First-principles data

Task: estimate the r2SCAN+rVV10 result for Ga (single atom) / free-standing pristine 1L 1T-PtSe$_2$ (where it lands) (remark: the spin state depends on the k-mesh).
Answer: local magnetic moment on the Ga atom from Hirshfeld partitioning 0.08 Bohr magnetons and net spin moment 1 Bohr magnetons

Q: What does HSE06 (partly with r2SCAN force constants) + T-matrix and Boltzmann transport give for Co on Si's site in 4H-SiC in P63mc (4H polytype, hexagonal (h) Si site, charge +1, no free-carrier scattering, 1e20 defects/cm³) (remark: the same calculation in r2SCAN missed its lab check on dopants that give free carriers; from a small supercell, whose images affect the defect strongly)?
A: The average inverse relaxation time for phonon-defect scattering at 2 THz (mass term only) is 0.094 ns⁻¹, the average inverse relaxation time for phonon-defect scattering at 3 THz (mass term only) is 0.56 ns⁻¹, the average inverse relaxation time for phonon-defect scattering at 4 THz (mass term only) is 2.3 ns⁻¹, the average inverse relaxation time for phonon-defect scattering at 6 THz (mass term only) is 30 ns⁻¹, the average inverse relaxation time for phonon-defect scattering at 8 THz (mass term only) is 110 ns⁻¹ and the average inverse relaxation time for phonon-defect scattering at 12 THz (mass term only) is 49 ns⁻¹.

Task: estimate the transition-state theory on rev-vdW-DF2//r2SCAN+rVV10 result for the ligand transfer F* + GeCl4 → Cl* + GeFCl3, which hands Cl to a top Si atom (originally bonded to 3 O and 1 F) on alpha-cristobalite SiO$_2$ (101) surface bearing 4.9 F per square nanometre (1.63 nm² cell) (remark: r2SCAN+rVV10 missed its lab check on barriers).
Answer: log10 of the rate per vacant site in s⁻¹ for barrier crossing from the gas phase, 1 Torr and 150 °C -20.4, log10 of the rate per vacant site in s⁻¹ for barrier crossing from the gas phase, 1 Torr and 250 °C -16.4, log10 of the rate per vacant site in s⁻¹ for barrier crossing from the gas phase, 1 Torr and 350 °C -13.6, log10 of the surface reaction rate constant in s⁻¹ at 150 °C, from the adsorbed state -12.3, log10 of the surface reaction rate constant in s⁻¹ at 250 °C, from the adsorbed state -7.7 and log10 of the surface reaction rate constant in s⁻¹ at 350 °C, from the adsorbed state -4.6

Task: estimate the LAK with a full core hole on r2SCAN geometries result for an O atom (neighbours In at 2.05 Å (which has 5 O), In at 2.05 Å (5 O), In at 2.10 Å (6 O)) in amorphous InGaZnO4 (cooled at 270 K/ps) (defect-free, quenched sample 1, 1 eV broadening, energy scale calibrated to ZnO's measured peak) (remark: not checked against measurements; a learned potential made the glass).
Answer: O K-edge absorption cross section at the 1st of 3 peaks 0.63 Mb, O K-edge XANES peak height (absolute cross section, 2nd of 3 peaks) 0.78 Mb and O K-edge NEXAFS cross section at the 3rd of 3 maxima 0.60 Mb

Q: What does HSE06-D3(BJ)//r2SCAN+rVV10 give for the reaction SiH3CH3(g) → SiH2CH3* + H* (dissociative adsorption) at the two atoms of one dimer (bare Si and bare Si) on clean Si(001)-2×1, with one Ge atom in the nearest like top site that isn't bonded to the site (2.36 nm² cell) (remark: not checked against measurements)?
A: The E$_{ads}$ before reaction (negative = bound) is -0.77 eV and the energy of the product relative to the separated reactants is -2.40 eV.

Q: What does one-shot HSE06 on r2SCAN+rVV10 orbitals and geometries give for a free-standing (10-11) film of 6 cation layers cut from hexagonal (P-3m1) La2O3 (indexed on a 3.9 × 3.9 × 6.1 Å cell, bare) (remark: not checked against measurements)?
A: The surface energy per unit area (mean of both faces) is 1.20 J/m2 and the energy relative to the bulk hexagonal (P-3m1) phase is 341.7 meV per cation.

Task: estimate the ωB97M-V/SMD//B3LYP-D4 result for the solution-phase reaction HF + SiF(OH)$_2$(SiH$_3$) → SiF$_2$(OH)$_2$ + SiH$_4$ (solvent: water) (undissociated molecules at 1 mol/L in pure water, no explicit solvent) (remark: checked against only a few measurements; the continuum hydrates HF too weakly).
Answer: free-energy change ΔG from reactants to products at 25 °C -156.8 kJ/mol and electronic energy of reaction -149.8 kJ/mol

Task: estimate the transition-state theory on r2SCAN+rVV10 result for the reaction O-H* + SiMe2(NMe2)2 → O-SiMe2(NMe2)* + HNMe2 (SiMe2(NMe2)2 = bis(dimethylamino)dimethylsilane) on hydroxylated monoclinic ZrO2(-111), with 4.5 bridging OH per nm² (1.33 nm² cell, gas at 10 Pa) (remark: not checked against measurements).
Answer: E$_A$ (Arrhenius) for volatile product desorption at 250 °C 0.35 eV, log₁₀ of the Arrhenius prefactor for desorption of the gaseous reaction product, in s⁻¹, at 250 °C 16.3 and log10 of the rate coefficient for desorption of the gaseous product in s⁻¹ at 250 °C 12.9

Q: What does rev-vdW-DF2//r2SCAN+rVV10 give for the etch step (*Si)SiBr3 → *SiBr + SiBr2(g) (SiBr2 leaving; once the site has reacted with 2 HBr) on Si(100)-(2×1), with one Br on each dimer atom (1.18 nm² cell) (remark: not checked against measurements; includes the strain of a crowded layer)?
A: The energy of reaction to the adsorbed products, desorption energy not included is -0.16 eV.

Q: What does B3LYP-D4/C-PCM give for the first transition state in the aqueous cleavage of the Si-H bond of SiH(SiH3)2-H (a cluster model of silicon) by HF2⁻ (1 further explicit water, etchant at 1 mol/L, associative path; at this point: Si-F forms)?
A: The Si–H(leaving group) distance is 1.539 Å, the imaginary frequency magnitude is 90 cm-1, the incipient Si–F bond length is 2.177 Å and the entering group–reaction centre–leaving group angle is 178 degrees.

Task: estimate the ωB97M-V/SMD//B3LYP-D4 result for the aqueous oxidation of the Ge-Ge bond of GeH2(GeH3)-GeH3 (a cluster model of germanium) by H2O2 with NH3 (3 further explicit waters, etchant at 1 mol/L, its parts already together, one-step oxidation) (remark: this method missed its lab check).
Answer: electronic complexation energy (reactant complex minus separated reactants) -30.2 kJ/mol and relative electronic energy of the product complex (separated reactants set to zero) -377.7 kJ/mol

Task: estimate the rev-vdW-DF2 result for the sublimation 1/2 Ta2(NEt2)4Cl6(s) → TaC8Cl3H20N2(g) (molecular crystal, space group P-1, 2 formula units per primitive cell) (remark: this method missed its lab check on differences between like compounds; this functional's sublimation energies depend on the pseudopotentials).
Answer: electronic energy change on sublimation (no vibrational terms) 130.1 kJ/mol and enthalpy of sublimation at 298 K, estimated as the static sublimation energy minus 2RT 125.1 kJ/mol